formula	system	functional	remark	result
a-Al2O3 slab with 7.2 surface OH per nm²	Mo(CO)6 adsorbed on a full inhibitor layer of CF3COOH (bound by CF3COOH + OH* → C2O2F3* + H2O; 3.6 per nm²), A = 1.11 nm² per cell	transition-state theory on optB88-vdW//r2SCAN+rVV10	not checked against measurements; one patch of a glass that a learned potential made; the slab has a lower form; with estimated vibrations	molecular desorption activation energy from the local Arrhenius slope at 250 °C 0.68 eV; log10 of the first-order rate constant for molecular desorption in s⁻¹ at 150 °C 8.3; log10 of the first-order rate constant for molecular desorption in s⁻¹ at 250 °C 9.9; log10 of the first-order rate constant for molecular desorption in s⁻¹ at 350 °C 10.9
amorphous Si3N4 with 4.3×10¹⁴ cm⁻² NH2 and 4.3×10¹⁴ cm⁻² NH	(ethylcyclopentadienyl)(pyrrolyl)ruthenium adsorbed on a full inhibitor layer of acetylacetone (enol) (bound by Hacac + NH2* → C5H7O2* + NH3; 3.4 per nm²), less one molecule per cell,, A = 1.16 nm² per cell	transition-state theory on optB88-vdW//r2SCAN+rVV10	not checked against measurements; one patch of a glass that a learned potential made; the slab has a lower form; with estimated vibrations	molecular desorption activation energy from the local Arrhenius slope at 250 °C 0.96 eV; log10 of the first-order rate constant for molecular desorption in s⁻¹ at 150 °C 6.5; log10 of the first-order rate constant for molecular desorption in s⁻¹ at 250 °C 8.7; log10 of the first-order rate constant for molecular desorption in s⁻¹ at 350 °C 10.2
bare Ru(0001)	bis(cyclopentadienyl)ruthenium adsorbed on a full inhibitor layer of aniline (bound by aniline → C6H6N* + ½ H2; 1.9 per nm²), 1.57 nm² cell	transition-state theory on r2SCAN+rVV10	not checked against measurements; with estimated vibrations	molecular desorption activation energy from the local Arrhenius slope at 250 °C 0.82 eV; log10(A_des / s⁻¹) for molecular desorption at 250 °C 16.3; log10 of the first-order rate constant for molecular desorption in s⁻¹ at 150 °C 6.5; log10 of the first-order rate constant for molecular desorption in s⁻¹ at 250 °C 8.4; log10 of the first-order rate constant for molecular desorption in s⁻¹ at 350 °C 9.6
a-SiO2 slab with 4.1 surface OH per nm²	HfCl4 adsorbed on a full inhibitor layer of butyltrihydroxysilane (bound by Si(nBu)(OH)3 + H* → SiC4H11O2* + H2O; 2.8 per nm²), less one molecule per cell,, A = 1.45 nm² per cell	transition-state theory on rev-vdW-DF2//r2SCAN+rVV10	not checked against measurements; one patch of a glass that a learned potential made; the slab has a lower form; with estimated vibrations	molecular desorption activation energy from the local Arrhenius slope at 250 °C 1.43 eV; log10 of the first-order rate constant for molecular desorption in s⁻¹ at 150 °C 1.4; log10 of the first-order rate constant for molecular desorption in s⁻¹ at 250 °C 4.6; log10 of the first-order rate constant for molecular desorption in s⁻¹ at 350 °C 6.8
clean (110) surface of tungsten	tetrakis(ethylmethylamido)hafnium adsorbed on a full inhibitor layer of (dimethylamino)trimethylsilane (bound by SiMe3(NMe2) → SiC5H14N* + ½ H2; 2.0 per nm²), less one molecule per cell,, A = 1.48 nm² per cell	transition-state theory on r2SCAN+rVV10	not checked against measurements; with estimated vibrations	molecular desorption activation energy from the local Arrhenius slope at 250 °C 2.25 eV; log10(A_des / s⁻¹) for molecular desorption at 250 °C 24.1; log10 of the first-order rate constant for molecular desorption in s⁻¹ at 150 °C -2.7; log10 of the first-order rate constant for molecular desorption in s⁻¹ at 250 °C 2.4; log10 of the first-order rate constant for molecular desorption in s⁻¹ at 350 °C 5.9
pristine (100) surface of TiN	bis(cyclopentadienyl)ruthenium adsorbed on a full inhibitor layer of acetic acid (bound by AcOH → C2H3O2* + ½ H2; 5.6 per nm²), less one molecule per cell,, A = 1.78 nm² per cell	transition-state theory on r2SCAN+rVV10	not checked against measurements; with estimated vibrations	molecular desorption activation energy from the local Arrhenius slope at 250 °C 1.01 eV; log10(A_des / s⁻¹) for molecular desorption at 250 °C 16.3; log10 of the first-order rate constant for molecular desorption in s⁻¹ at 150 °C 4.3; log10 of the first-order rate constant for molecular desorption in s⁻¹ at 250 °C 6.6; log10 of the first-order rate constant for molecular desorption in s⁻¹ at 350 °C 8.1
a-HfO2 slab with 6.7 surface OH per nm²	dimethylbis(methylcyclopentadienyl)hafnium adsorbed on a full inhibitor layer of aniline (bound by aniline + OH* → C6H6N* + H2O; 4.2 per nm²), less one molecule per cell,, A = 1.19 nm² per cell	transition-state theory on HSE06-D3(BJ)//r2SCAN+rVV10	not checked against measurements; one patch of a glass that a learned potential made; with estimated vibrations	molecular desorption activation energy from the local Arrhenius slope at 250 °C 0.79 eV; log10 of the first-order rate constant for molecular desorption in s⁻¹ at 150 °C 8.9; log10 of the first-order rate constant for molecular desorption in s⁻¹ at 250 °C 10.8; log10 of the first-order rate constant for molecular desorption in s⁻¹ at 350 °C 12.0